First-principles data

According to r²SCAN, a Si dangling bond (backed by three C) with added OH near the interface of SiO2 on the polar faces of 4H-SiC (model 2) (0.8 Å into the 4H-SiC from interface 1, the Si face, (0001), of 4H-SiC against SiO2) (remark: one site in one model; its depth differs with its charge; this method missed its lab check) has an O–H bond length in charge state 0 of 0.963 Å, a harmonic ν(O-H) at charge state 0 of 3681 cm-1, an O-H stretching-mode wavenumber including anharmonicity, charge state 0 of 3448 cm-1, a harmonic O-D stretching-mode wavenumber in the 0 charge state of 2680 cm-1 and an anharmonic O-D LVM wavenumber, q = 0 of 2556 cm-1. According to r²SCAN, an O vacancy with added H near the GeO2/Ge(001) interface (0.4 Å from interface 1 on the amorphous GeO2 side) (remark: one site in one model; the passivant doesn't stay bonded at the defect; this method missed its lab check) has an O–H bond length in charge state -1 of 0.982 Å, a harmonic ν(O-H) at charge state -1 of 3384 cm-1, an O-H stretching-mode wavenumber including anharmonicity, charge state -1 of 3088 cm-1, a harmonic O-D stretching-mode wavenumber in the -1 charge state of 2464 cm-1 and an anharmonic O-D LVM wavenumber, q = -1 of 2309 cm-1.